Simulation summary

Compound; Symmetry; Functional; Result
orthorhombic Ni10ZrSc; Pmmm; r²SCAN; "site moments (Sc) -0.10 μB; site moments (Zr) -0.10 μB"
Fe2Pt2O7; Fd-3m; r2SCAN+U; "electrons per atom (filled shells, Fe 3d) 5.6; band centre from the valence band top (filled shells, Fe 3d) -6.39 eV; electrons per atom (filled shells, Pt 5d) 7.6; band centre from the valence band top (filled shells, Pt 5d) -3.62 eV; electrons per atom (filled shells, O 2p) 5.0; band centre from the valence band top (filled shells, O 2p) -3.75 eV"
monoclinic Sr2Ge3O8; P21/c; r²SCAN; "electron mass (along b) 0.45 m_e; electron mass (at 15° from c) 0.46 m_e; electron mass (at 15° from the normal to the bc plane) 0.50 m_e"
monoclinic AgRbHCl3; C2/m; r2SCAN + SOC; "valence spin splitting 0.00 meV; valence spin splitting coefficient α 0.00 eV Å; conduction spin splitting 0.00 meV; conduction spin splitting coefficient α 0.00 eV Å"
orthorhombic VTa2Sb; Ama2; r²SCAN; "mean Bader basin volume (Ta) 17.1 Å³; mean Bader basin volume (V) 12.3 Å³; mean Bader basin volume (Sb) 22.4 Å³"
K2Hg(NO3)2; C2/m; r²SCAN; calculated band gap 3.41 eV
tetragonal Bi4AuAg3Ba2; P-4m2; r2SCAN+rVV10; density 9.43 g/cm³
trigonal CdLaNaBr6; P-31c; r2SCAN+rVV10; "electron density of states mass 0.81 m_e; effective density of conduction states at 300 K 1.8e+19 per cm³; distance to the next conduction band 0.03 eV; hole mass 4.7 m_e; hole density of states mass 8.6 m_e; effective density of valence states at 300 K 6.4e+20 per cm³"
monoclinic AlCuLa; C2/m; r²SCAN; formation energy -0.37 eV/atom
RbGeI3; Pna21; r2SCAN+rVV10; formation energy -0.88 eV/atom
orthorhombic ordered Cs0.2Rb0.8H; Immm; r2SCAN + SOC; "valence spin splitting 0.00 meV; valence spin splitting coefficient α 0.00 eV Å; conduction spin splitting 0.00 meV; conduction spin splitting coefficient α 0.00 eV Å"
trigonal Zn2EuP2; P-3m1; r²SCAN; "elastic constant (C11) 147 GPa; elastic constant (C12) 36.9 GPa; elastic constant (C13) 39.0 GPa; elastic constant (C33) 122 GPa; elastic constant (C44) 42.0 GPa; elastic constant (C14) 9.3 GPa"
tetragonal Ga2Mo2Ti; P4/mbm; r²SCAN; "quadrupole coupling size (Mo) 2.11 MHz; highest NQR line (Mo) 0.633 MHz; field gradient Vzz (Ga) -0.86 ×10²¹ V/m²; field gradient's asymmetry (Ga) 0.77; quadrupole coupling size (Ga) 3.56 MHz; highest NQR line (Ga) 1.95 MHz"
HfTi3In4; Pmma; r²SCAN; formation energy -0.24 eV/atom
Mg14HfNb; Amm2; r²SCAN; "nearest neighbours (Mg–Mg) 3.02 Å; nearest neighbours (Mg–Nb) 3.02 Å; nearest neighbours (Hf–Nb) 3.05 Å"
triclinic C12H8Br2N4Ni; P-1; r2SCAN+rVV10; "effective density of valence states at 300 K 8.3e+19 per cm³; distance to the next valence band of its spin 0.11 eV; distance to the valence top of the other spin 0.08 eV"